According to rev-vdW-DF2, Mo(N(CH3)2) adspecies on the Si-terminated (110) surface of Mo3Si has a total net Bader charge summed over the adsorbate atoms of -0.30 e, a ΔΦ upon adsorption (1 adsorbate per 1.35 nm²) of -0.65 eV and a highest-frequency harmonic mode of the adsorbate of 3007 1/cm.
According to LAK on r²SCAN geometries, an In atom (bonded to 6 O; to 5 O without the defect; 3.84 Å from the defect) at interstitial H (charge -1; as H on metal; nearest metals Ga at 1.5 Å, In at 2.3 Å, In at 2.9 Å, In at 3.1 Å and In at 3.3 Å) in amorphous indium gallium zinc oxide with an atomic ratio of In:Ga:Zn = 2:1:1 (remark: such values missed their lab check, which had only other elements; a learned potential made the glass; usually not the lowest form at this charge; includes a lasting rearrangement of the glass) has an indium-115 quadrupolar coupling C_Q of -161 MHz.
At the HSE06-D3(BJ)//r²SCAN+rVV10 with a CCSD(T) cluster correction level, the reaction Br* + H* → HBr(g) (recombinative desorption) at two bonded surface atoms (Si-Br and Si-H) on H/Si(110) surface, H-covered everywhere but the reaction site (A = 1.25 nm² per surface cell) (remark: not checked against measurements) shows an energy change of reaction, final state = separated products of 3.17 eV, an energy of reaction to the adsorbed products (desorption not included) of 3.00 eV and a desorption energy E_des (gaseous product) of 0.17 eV.
According to HSE06-D3(BJ)//r²SCAN+rVV10, a neutral B atom on Ge's site in unpassivated, adsorbate-free Ge(001) surface, 2×1 (A = 1.28 nm² per surface cell) (remark: r2SCAN+rVV10 missed its lab check; includes a rearrangement of the surface) has an E_seg, 9th → 2nd layer (negative if favorable) of -0.02 eV.
According to LAK, La3In4Ge (lanthanum indium germanide) in No. 140 (r2SCAN-relaxed structure) has a G/A (ballistic) across (001) of 0.240 ×10¹⁵ S/m², a G/A (ballistic) across (100) of 0.254 ×10¹⁵ S/m², a G/A (ballistic) across (110) of 0.250 ×10¹⁵ S/m², a G/A (ballistic) across (101) of 0.252 ×10¹⁵ S/m² and a G/A (ballistic) across (111) of 0.247 ×10¹⁵ S/m².
At the ωB97M-V/SMD//B3LYP-D4 level, Sn–O bond cleavage in Sn(OH)3-OSn(OH)3 (SnO2 cluster model) by HO2⁻ in aqueous solution with the anion's O–O bond left intact (3 additional explicit H₂O, etchant at 1 mol L⁻¹, path starting with binding of the new group at the metal center) (remark: this method missed its lab check; includes the metal's uptake of water; the metal may hold too few waters; forms with a further bridge, which can be much lower, were left out) shows a ΔE_elec of the reactant complex vs. separated reactants of -195.3 kJ mol⁻¹, an electronic energy of the first saddle point (Sn–O bond formation) measured from the separated reactants of -192.0 kJ mol⁻¹, a ΔE_el(INT1, bond intact, new non-aqua ligand on the metal) vs. separated reactants of -203.7 kJ mol⁻¹, an electronic energy of the second transition state (2 hydrogen transfers) with respect to the isolated reactants of -175.3 kJ mol⁻¹, an electronic energy of IM2 (uncleaved, with a new non-water group attached to the metal) relative to the sum of the isolated reactant energies of -212.2 kJ mol⁻¹ and an electronic energy of the third transition state (Sn–O bond breaking) with respect to the separated reactants of -168.9 kJ mol⁻¹.
According to HSE06 (partly with r²SCAN force constants) + T-matrix and Boltzmann transport, a Si_{Al} center in corundum (Al2O3) (q = +1, without phonon-carrier scattering, orientational average) (remark: the same calculation in r2SCAN missed its lab check on dopants that give free carriers; the defect's scattering is probably a little low) has a defect density threshold for 10% suppression of κ_ph at T = 300 K of 3.4e+20 per cm³.
At the PBE0-D3(BJ) level, gaseous ZnH(OH) shows a molecular dipole moment of 1.47 D, a HOMO level of -8.30 eV, a calculated E_LUMO − E_HOMO of 7.69 eV, a vibrational zero-point energy of 50.2 kJ mol⁻¹, a standard-state entropy at 298 K of 251 J/(mol K) and a harmonic wavenumber of the strongest infrared band of 683 1/cm.
According to DD-r²SCAN + one-dimensional multiphonon theory with HSE06 coupling, Pt on Ga's site in CuAu-I ordered InGaAs2 in P-4m2 (net spin 0 μB at charge +1 and 1 μB at charge 0) (remark: the spin is unsure; such values missed their lab check badly, and real capture can be far faster) has a hole capture cross section by direct multiphonon emission at 300 K for the defect in charge state 0 of 5.5e-15 cm².
According to harmonic transition-state theory on optB88-vdW//rev-vdW-DF2, the reaction CH2CHCH2* + O* → CH2CCH2* + OH* on Ru(0001) (remark: the same calculation in rev-vdW-DF2 missed its lab check on barriers) has a lg(k_f/s⁻¹) at 200 °C, site-normalised, unit coverages of -1.9, a lg(k_f/s⁻¹) at 300 °C, site-normalised, unit coverages of 0.8, a lg(k_f/s⁻¹) at 400 °C, site-normalised, unit coverages of 2.6 and a base-10 logarithm of the per-site reverse rate constant in s⁻¹ at 300 °C and unit coverages of 5.2.
According to ωB97M-V/SMD//B3LYP-D4, the aqueous cleavage of the Si-N bond of Si(OH)3-NH2 (a cluster model of silicon nitride) by H3PO4 (3 further explicit waters, etchant at 1 mol/L, associative path) (remark: this method missed its lab check) has a reactant-complex free energy at 25 °C, referenced to the free reactants of -2.0 kJ mol⁻¹, a ΔG_TS1 relative to the sum of the isolated reactants (Si–O bond making, T = 25 °C) of 2.6 kJ mol⁻¹, a relative Gibbs energy of the intermediate adduct (25 °C, separated reactants taken as zero) of -33.7 kJ mol⁻¹, a Gibbs energy of the Si–N cleavage transition state (TS2) at 25 °C measured from the reactants at infinite separation of -7.3 kJ mol⁻¹ and a G(product complex) − G(separated reactants) at 25 °C of -67.5 kJ mol⁻¹.
At the DD-r²SCAN level, a Va_{O} center in cuprite (Cu2O) (global-minimum configuration found for each charge state) (remark: not checked against measurements) shows an elastic dipole P at charge 0, with P_ij = P δ_ij (positive for expansion of the host) of -14.9 eV.
At the r²SCAN+rVV10 level, a surface Zn atom (bonded to 3 O, and to Cl of the adsorbate; 0.9 Å below the adsorbate-free surface's top heavy atom) beside intact adsorbed TaCl5 on amorphous InGaZnO4 surface with OH at an areal density of 6.9 nm⁻² (adsorption density 0.86 nm⁻²) (remark: one small patch, and a learned potential made the glass; the surface is metastable, as it has a lower form; at best metastable, as a reacted form is lower; a bond of the surface opens) shows a shortest Zn–O bond length of 1.85 Å, a distance from Zn to its farthest bonded O neighbor of 2.03 Å and a d(Zn–Cl_ads) of 2.31 Å.
According to HSE06 (partly with r²SCAN force constants) + T-matrix and Boltzmann transport, As on B's site in BN in F-43m (charge +2, no free-carrier scattering) (remark: the same calculation in r2SCAN missed its lab check on dopants that give free carriers; the defect's scattering is probably a little low; from a small supercell, whose images affect the defect strongly) has a κ_lat(300 K) at a defect concentration of 1×10¹⁷ cm⁻³ of 900 W/m·K, a κ_lat(300 K) at a defect concentration of 1×10¹⁸ cm⁻³ of 862 W/m·K, a lattice thermal conductivity at 300 K for a defect concentration of 1 × 10¹⁹ cm⁻³ of 695 W/m·K, a lattice thermal conductivity (LTC) with 1 × 10^20 defects/cm^3 at T = 300 K of 364 W/m·K and a lattice thermal conductivity at 300 K for a defect concentration of 1 × 10²¹ cm⁻³ of 114 W/m·K.
At the HSE06 level, Nb5Ge3B in No. 193 (r2SCAN-relaxed structure) shows a ⟨v_F⟩ of 4.73 ×10⁵ m/s.
At the optB88-vdW//rev-vdW-DF2 level, EtCpH adsorbed on Si-terminated IrSi(011) (axes b < a < c) (EtCpH: 1-ethylcyclopentadiene) (remark: the same calculation in rev-vdW-DF2 missed its lab check) shows an E_ad (negative = bound) of -1.88 eV and an E_f (vs. CH4(g), H2(g)) of 5.21 eV.